polar orthorhombic (Pca21) Hf0.5Zr0.5O2 with Sr on 3.12% of the cation sites and compensating vacancies on 1.56% of the O sites ((111) film at -2% biaxial strain, one quasi-random Zr16Hf15SrO63 cell, uniform polarization reversal with the polar and spacer layers swapping roles) was studied in r2SCAN+rVV10 (remark: not checked against measurements), where its activation barrier for ferroelectric switching equals 48.3 meV per formula unit, its end-point energy difference of the switching path (final minus initial) at fixed dopant arrangement equals 31.7 meV per formula unit, its ½ΔP on switching, c-axis component equals 51.5 μC cm⁻² and its projection of the spontaneous electric polarisation onto the film normal equals 30.7 μC cm⁻². Within PBEsol, polar orthorhombic (Pca21) ZrO<sub>2</sub> with Sn on 6.25% of the cation sites ((111)-oriented film at +2% epitaxial strain, biaxial, one Zr<sub>30</sub>Sn<sub>2</sub>O<sub>64</sub> special quasirandom structure, uniform switching through the t-phase) (remark: not checked against measurements) is found to have an activation barrier for ferroelectric switching of 30.5 meV per formula unit, an end-point energy difference of the switching path (final minus initial) at fixed dopant arrangement of 5.9 meV per formula unit and a ½ΔP on switching, c-axis component of 45.3 μC cm⁻². wurtzite-structure AlN containing 8.33 at.% magnesium and 8.33 at.% silicon relative to total cations ((0001) film under +3% biaxial strain, one quasirandom Al<sub>40</sub>Mg<sub>4</sub>Si<sub>4</sub>N<sub>48</sub> supercell, lowest of the unconstrained polarization-reversal paths found, 48 f.u. reversed) was studied in r2SCAN+rVV10 (remark: not checked against measurements), where its activation barrier for ferroelectric switching equals 72.6 meV per formula unit. Within r2SCAN+rVV10, the polar Pca2₁ phase of HfO<sub>2</sub> with 3.12 cat.% Y and 3.12 cat.% V (cell relaxed to zero stress, single Hf<sub>30</sub>YVO<sub>64</sub> SQS, all units switched together through Pbcm, oxygen penetrating the cation planes) (remark: not checked against measurements) is found to have an activation barrier for ferroelectric switching of 155.0 meV per formula unit, an end-point energy difference of the switching path (final minus initial) at fixed dopant arrangement of -0.6 meV per formula unit and a ½ΔP on switching, c-axis component of 71.6 μC cm⁻². vacancy-compensated Ga-doped Pca2₁ ZrO<sub>2</sub>, Ga on 6.25% of cation sites and vacancies on 1.56% of O sites ((001) film under +2% biaxial strain, one quasirandom Zr<sub>30</sub>Ga<sub>2</sub>O<sub>63</sub> supercell, lowest of the unconstrained polarization-reversal paths found, 32 f.u. reversed) was studied in LDA (remark: not checked against measurements), where its activation barrier for ferroelectric switching equals 42.1 meV per formula unit. wurtzite-structure GaN containing 25 at.% magnesium and 8.33 at.% tungsten relative to total cations (stress-free, single Ga<sub>32</sub>Mg<sub>12</sub>W<sub>4</sub>N<sub>48</sub> special quasirandom structure, lowest-barrier path found without constraints for polarization reversal in 48 formula units) was studied in PBEsol (remark: not checked against measurements), where its activation barrier for ferroelectric switching equals 102.2 meV per formula unit. vacancy-compensated Ba-doped Pca2₁ Hf<sub>0.5</sub>Zr<sub>0.5</sub>O<sub>2</sub>, Ba on 3.12% of cation sites and vacancies on 1.56% of O sites ((001) film under -2% biaxial strain, one quasirandom Zr<sub>16</sub>Hf<sub>15</sub>BaO<sub>63</sub> supercell, lowest of the unconstrained polarization-reversal paths found, 32 f.u. reversed) was studied in LDA (remark: not checked against measurements), where its activation barrier for ferroelectric switching equals 30.7 meV per formula unit. Within PBEsol, polar orthorhombic (Pca21) ZrO2 ((011) film at +1% biaxial strain, uniform polarization reversal with the polar and spacer layers swapping roles) (remark: not checked against measurements) is found to have an activation barrier for ferroelectric switching of 44.9 meV per formula unit and a ½ΔP on switching, c-axis component of 52.0 μC cm⁻². wurtzite-structure AlN containing 8.33 at.% strontium and 8.33 at.% titanium relative to total cations (stress-free, single Al<sub>40</sub>Sr<sub>4</sub>Ti<sub>4</sub>N<sub>48</sub> special quasirandom structure, lowest-barrier path found without constraints for polarization reversal in 48 formula units) was studied in r2SCAN (remark: not checked against measurements), where its activation barrier for ferroelectric switching equals 72.0 meV per formula unit. Within LDA, polar orthorhombic (Pca21) Hf<sub>0.75</sub>Zr<sub>0.25</sub>O<sub>2</sub> with Si on 6.25% of the cation sites (zero stress, one Hf<sub>23</sub>Zr<sub>7</sub>Si<sub>2</sub>O<sub>64</sub> SQS supercell, coherent switching path through the t-phase) (remark: not checked against measurements; the tetragonal structure is distorted) is found to have an activation barrier for ferroelectric switching of 28.2 meV per formula unit, an end-point energy difference of the switching path (final minus initial) at fixed dopant arrangement of 8.6 meV per formula unit and a ½ΔP on switching, c-axis component of 46.5 μC cm⁻². the polar Pca2₁ phase of Hf<sub>0.5</sub>Zr<sub>0.5</sub>O<sub>2</sub> with 3.12 cat.% La and 3.12 cat.% P (cell relaxed to zero stress, single Hf<sub>15</sub>Zr<sub>15</sub>LaPO<sub>64</sub> SQS, all units switched together through Pbcm, oxygen penetrating the cation planes) was studied in PBEsol (remark: not checked against measurements), where its activation barrier for ferroelectric switching equals 153.3 meV per formula unit, its end-point energy difference of the switching path (final minus initial) at fixed dopant arrangement equals 9.5 meV per formula unit and its ½ΔP on switching, c-axis component equals 72.8 μC cm⁻². wurtzite AlN with Ca on 4.17% of the cation sites and Ge on 4.17% of the cation sites (stress-free, one quasi-random Al44Ca2Ge2N48 cell, uniform polarization reversal through the layered hexagonal structure) was studied in PBEsol (remark: not checked against measurements), where its activation barrier for ferroelectric switching equals 209.7 meV per formula unit, its end-point energy difference of the switching path (final minus initial) at fixed dopant arrangement equals 2.9 meV per formula unit and its ½ΔP on switching, c-axis component equals 131.8 μC cm⁻². Within r2SCAN, polar orthorhombic (Pca21) HfO<sub>2</sub> with Ti on 6.25% of the cation sites (biaxially strained (+2%) (001) film, single Hf<sub>30</sub>Ti<sub>2</sub>O<sub>64</sub> SQS, coherent polarization reversal, O-crossing path through Pbcm (cation planes traversed)) (remark: not checked against measurements) is found to have an activation barrier for ferroelectric switching of 190.1 meV per formula unit, an end-point energy difference of the switching path (final minus initial) at fixed dopant arrangement of 0.1 meV per formula unit and a ½ΔP on switching, c-axis component of 77.4 μC cm⁻². vacancy-compensated Nd-doped Pca2₁ HfO<sub>2</sub>, Nd on 6.25% of cation sites and vacancies on 1.56% of O sites ((001) film under 0% biaxial strain, one quasirandom Hf<sub>30</sub>Nd<sub>2</sub>O<sub>63</sub> supercell, lowest of the unconstrained polarization-reversal paths found, 32 f.u. reversed) was studied in r2SCAN (remark: not checked against measurements), where its activation barrier for ferroelectric switching equals 33.4 meV per formula unit. polar orthorhombic (Pca21) Hf0.5Zr0.5O2 with Ce on 12.5% of the cation sites ((111) film at 0% biaxial strain, one quasi-random Hf14Zr14Ce4O64 cell, uniform polarization reversal with the polar and spacer layers swapping roles) was studied in HSE06 on r2SCAN+rVV10 geometries (remark: not checked against measurements), where its activation barrier for ferroelectric switching equals 38.7 meV per formula unit. the polar Pca2₁ phase of Hf<sub>0.5</sub>Zr<sub>0.5</sub>O<sub>2</sub> with 3.12 cat.% Y and 3.12 cat.% P (stress-free, single Hf<sub>15</sub>Zr<sub>15</sub>YPO<sub>64</sub> special quasirandom structure, lowest-barrier path found without constraints for polarization reversal in 32 formula units) was studied in HSE06 on r2SCAN+rVV10 geometries (remark: not checked against measurements; its saddle is one of uniform reversal), where its activation barrier for ferroelectric switching equals 27.7 meV per formula unit. Within HSE06 on r2SCAN+rVV10 geometries, vacancy-compensated Be-doped Pca2₁ ZrO<sub>2</sub>, Be on 3.12% of cation sites and vacancies on 1.56% of O sites ((111)-oriented film at +2% epitaxial strain, biaxial, one Zr<sub>31</sub>BeO<sub>63</sub> special quasirandom structure, uniform switching through the t-phase) (remark: not checked against measurements) is found to have an activation barrier for ferroelectric switching of 33.5 meV per formula unit. Within r2SCAN, the polar Pca2₁ phase of HfO<sub>2</sub> with 6.25 cat.% Mg and 6.25 cat.% Mo (mechanically free, single SQS configuration Hf<sub>28</sub>Mg<sub>2</sub>Mo<sub>2</sub>O<sub>64</sub>, uniform polarization flip, spacer layers turn polar and polar layers turn into spacers) (remark: not checked against measurements; another path to the same state is lower) is found to have an activation barrier for ferroelectric switching of 41.7 meV per formula unit. Cr-substituted wurtzite GaN (8.33% cation-site substitution) (stress-free, one Ga<sub>44</sub>Cr<sub>4</sub>N<sub>48</sub> SQS, homogeneous ferroelectric reversal along the path through the layered-hexagonal nonpolar reference) was studied in r2SCAN+rVV10 (remark: not checked against measurements), where its activation barrier for ferroelectric switching equals 404.6 meV per formula unit and its end-point energy difference of the switching path (final minus initial) at fixed dopant arrangement equals 0.0 meV per formula unit. Within HSE06 on r2SCAN+rVV10 geometries, hexagonal wurtzite Al<sub>0.75</sub>Sc<sub>0.25</sub>N with 2.08% anion-site As doping (stress-free, single Al<sub>36</sub>Sc<sub>12</sub>N<sub>47</sub>As special quasirandom structure, lowest-barrier path found without constraints for polarization reversal in 48 formula units) (remark: not checked against measurements) is found to have an activation barrier for ferroelectric switching of 65.0 meV per formula unit. Within r2SCAN, polar orthorhombic (Pca21) Hf0.25Zr0.75O2 with Ba on 3.12% of the cation sites and compensating vacancies on 1.56% of the O sites (stress-free, one quasi-random Zr24Hf7BaO63 cell, lowest unconstrained path found for polarization reversal in 32 formula units) (remark: not checked against measurements) is found to have an activation barrier for ferroelectric switching of 54.2 meV per formula unit. vacancy-compensated Sr-doped Pca2₁ Hf<sub>0.5</sub>Zr<sub>0.5</sub>O<sub>2</sub>, Sr on 6.25% of cation sites and vacancies on 3.12% of O sites (biaxially strained (0%) (001) film, single Hf<sub>15</sub>Zr<sub>15</sub>Sr<sub>2</sub>O<sub>62</sub> SQS, coherent polarization reversal, O-crossing path through Pbcm (cation planes traversed)) was studied in r2SCAN (remark: not checked against measurements), where its activation barrier for ferroelectric switching equals 142.0 meV per formula unit, its end-point energy difference of the switching path (final minus initial) at fixed dopant arrangement equals 0.7 meV per formula unit and its ½ΔP on switching, c-axis component equals 63.6 μC cm⁻². Within HSE06 on r2SCAN+rVV10 geometries, polar orthorhombic (Pca21) ZrO2 with Ce on 12.5% of the cation sites ((111) film at 0% biaxial strain, one quasi-random Zr28Ce4O64 cell, uniform polarization reversal with oxygen crossing the cation planes, through Pbcm) (remark: not checked against measurements) is found to have an activation barrier for ferroelectric switching of 164.4 meV per formula unit. polar orthorhombic (Pca21) Hf0.5Zr0.5O2 with Ca on 6.25% of the cation sites and compensating vacancies on 3.12% of the O sites ((001) film at +2% biaxial strain, one quasi-random Hf15Zr15Ca2O62 cell, uniform polarization reversal with oxygen crossing the cation planes, through Pbcm) was studied in r2SCAN (remark: not checked against measurements), where its activation barrier for ferroelectric switching equals 158.7 meV per formula unit, its end-point energy difference of the switching path (final minus initial) at fixed dopant arrangement equals 1.3 meV per formula unit and its ½ΔP on switching, c-axis component equals 67.9 μC cm⁻². Within r2SCAN, the polar Pca2₁ phase of HfO<sub>2</sub> with 6.25 cat.% Ba and 6.25 cat.% W (stress-free, single Hf<sub>28</sub>Ba<sub>2</sub>W<sub>2</sub>O<sub>64</sub> special quasirandom structure, lowest-barrier path found without constraints for polarization reversal in 32 formula units) (remark: not checked against measurements; the path passes a structure below both polar states; the saddle is unconfirmed) is found to have an activation barrier for ferroelectric switching of 2.8 meV per formula unit. Within r2SCAN+rVV10, Ca-substituted wurtzite ZnS (33.3% cation-site substitution) (stress-free, one Zn<sub>32</sub>Ca<sub>16</sub>S<sub>48</sub> SQS, homogeneous ferroelectric reversal along the path through the layered-hexagonal nonpolar reference) (remark: not checked against measurements) is found to have an activation barrier for ferroelectric switching of 151.2 meV per formula unit, an end-point energy difference of the switching path (final minus initial) at fixed dopant arrangement of 2.5 meV per formula unit and a ½ΔP on switching, c-axis component of 50.0 μC cm⁻². the polar Pca2₁ phase of HfO<sub>2</sub> with 6.25 cat.% Y and 6.25 cat.% Ta (biaxially strained (+2%) (001) film, single Hf<sub>28</sub>Y<sub>2</sub>Ta<sub>2</sub>O<sub>64</sub> SQS, coherent polarization reversal, O-crossing path through Pbcm (cation planes traversed)) was studied in r2SCAN (remark: not checked against measurements), where its activation barrier for ferroelectric switching equals 186.7 meV per formula unit, its end-point energy difference of the switching path (final minus initial) at fixed dopant arrangement equals 0.3 meV per formula unit and its ½ΔP on switching, c-axis component equals 73.7 μC cm⁻². polar orthorhombic (Pca21) Hf0.5Zr0.5O2 with Ti on 12.5% of the cation sites ((001) film at -2% biaxial strain, one quasi-random Hf14Zr14Ti4O64 cell, uniform polarization reversal through the tetragonal structure) was studied in LDA (remark: not checked against measurements), where its activation barrier for ferroelectric switching equals 66.5 meV per formula unit, its end-point energy difference of the switching path (final minus initial) at fixed dopant arrangement equals 2.4 meV per formula unit and its ½ΔP on switching, c-axis component equals 65.0 μC cm⁻². Within r2SCAN, vacancy-compensated La-doped Pca2₁ HfO<sub>2</sub>, La on 6.25% of cation sites and vacancies on 1.56% of O sites (biaxially strained (0%) (001) film, single Hf<sub>30</sub>La<sub>2</sub>O<sub>63</sub> SQS, coherent polarization reversal by exchange of the polar and nonpolar spacer layers) (remark: not checked against measurements) is found to have an activation barrier for ferroelectric switching of 37.7 meV per formula unit, an end-point energy difference of the switching path (final minus initial) at fixed dopant arrangement of 26.7 meV per formula unit and a ½ΔP on switching, c-axis component of 41.3 μC cm⁻². Within LDA, polar orthorhombic (Pca21) ZrO2 with Ba on 6.25% of the cation sites and compensating vacancies on 3.12% of the O sites ((001) film at 0% biaxial strain, one quasi-random Zr30Ba2O62 cell, uniform polarization reversal with oxygen crossing the cation planes, through Pbcm) (remark: not checked against measurements) is found to have an activation barrier for ferroelectric switching of 116.7 meV per formula unit, an end-point energy difference of the switching path (final minus initial) at fixed dopant arrangement of 0.1 meV per formula unit and a ½ΔP on switching, c-axis component of 59.8 μC cm⁻². wurtzite-structure AlN containing 8.33 at.% zinc and 8.33 at.% hafnium relative to total cations ((0001) film under 0% biaxial strain, one quasirandom Al<sub>40</sub>Zn<sub>4</sub>Hf<sub>4</sub>N<sub>48</sub> supercell, lowest of the unconstrained polarization-reversal paths found, 48 f.u. reversed) was studied in LDA (remark: not checked against measurements), where its activation barrier for ferroelectric switching equals 83.9 meV per formula unit. Within PBEsol, wurtzite-structure AlN containing 16.7 at.% magnesium and 16.7 at.% hafnium relative to total cations ((0001) film under +3% biaxial strain, one quasirandom Al<sub>32</sub>Mg<sub>8</sub>Hf<sub>8</sub>N<sub>48</sub> supercell, lowest of the unconstrained polarization-reversal paths found, 48 f.u. reversed) (remark: not checked against measurements) is found to have an activation barrier for ferroelectric switching of 42.4 meV per formula unit.